Computed values

When Au incorporated on the Mg sublattice (13-fold site) in Mg6RhAg (C2/m, #12) (1 in 24) is calculated with DFT-HSE06, the D(E) averaged from about 0.4 eV below to about 0.4 eV above EF is 0.292 states/eV per atom.
When Ag incorporated on the Ir sublattice (site 3 of 3) in La2ScIr4Ga3 (C222, #21) (1 in 12) is calculated with rev-vdW-DF2, the D(E) averaged from about 0.4 eV below to about 0.4 eV above EF is 0.565 states/eV per atom.
We ran DFT-HSE06 on Mg substituting for In in LaNi2In (Pmma) (1 in 8) and found that its D(E) averaged from about 0.4 eV below to about 0.4 eV above EF is 0.422 states/eV per atom.
We ran DFT-r2SCAN on a neutral vacant Sn site (next to 4 Ge) in SnGe4Si (P1, #1) (24-atom cell) and found that its D(E) averaged from about 0.4 eV below to about 0.4 eV above EF is 0.149 states/eV per atom.
When Au incorporated on the Cu sublattice (next to 3 Cu and 9 Pt) in Pt2Cu (P3m1, #156) (1 in 12) is calculated with DFT-PBEsol, the D(E) averaged from about 0.4 eV below to about 0.4 eV above EF is 0.844 states/eV per atom.
When K incorporated on the Na sublattice in Na2LiAu3 (P63/mmc, #194) (1 in 12) is calculated with GAM, the D(E) averaged from about 0.4 eV below to about 0.4 eV above EF is 0.289 states/eV per atom.
When P incorporated on the C sublattice in VMoC (Pca21, #29) (1 in 8) is calculated with DFT-HSE06, the D(E) averaged from about 0.4 eV below to about 0.4 eV above EF is 0.457 states/eV per atom.
We ran OFR2 on N incorporated on the O sublattice (site 2 of 3) in Ti8CO4 (P-4m2, #115) (1 in 8) and found that its D(E) averaged from about 0.4 eV below to about 0.4 eV above EF is 0.659 states/eV per atom.
We ran DFT-r2SCAN on Sc3IrGa3 (C2/m, #12) and found that its D(E) averaged from about 0.4 eV below to about 0.4 eV above EF is 0.614 states/eV per atom.
We ran DFT-PBEsol on Y incorporated on the Sc sublattice in ScAu (Pm-3m, #221) (1 in 16) and found that its D(E) averaged from about 0.4 eV below to about 0.4 eV above EF is 0.822 states/eV per atom.
We ran HISS on Nb3Rh (P4/mmm, #123) and found that its D(E) averaged from about 0.4 eV below to about 0.4 eV above EF is 0.592 states/eV per atom.
We ran rev-vdW-DF2 on a neutral La interstitial in LaTiO3 (lanthanum titanium trioxide) (P-1, #2) (30-atom cell) and found that its D(E) averaged from about 0.4 eV below to about 0.4 eV above EF is 0.361 states/eV per atom.
We ran rev-vdW-DF2 on S incorporated on the Se sublattice in La5CSe4 (I4, #79) (1 in 12) and found that its D(E) averaged from about 0.4 eV below to about 0.4 eV above EF is 0.426 states/eV per atom.
When Co incorporated on the Rh sublattice in Y3RhZn2 (P4/mmm, #123) (1 in 4) is calculated with DFT-r2SCAN, the D(E) averaged from about 0.4 eV below to about 0.4 eV above EF is 0.631 states/eV per atom, the spin polarization near the Fermi level is 0.36 %, the net spin magnetic moment per cell is 0.762 μ_B and the largest atomic spin magnetic moment is 1.610 μ_B.
When Sr2RhPd3In4 (C222, #21) is calculated with DFT-HSE06, the D(E) averaged from about 0.4 eV below to about 0.4 eV above EF is 0.419 states/eV per atom.
We ran rev-vdW-DF2 on Sr2YAg2 (P4/mbm, #127) and found that its D(E) averaged from about 0.4 eV below to about 0.4 eV above EF is 0.898 states/eV per atom.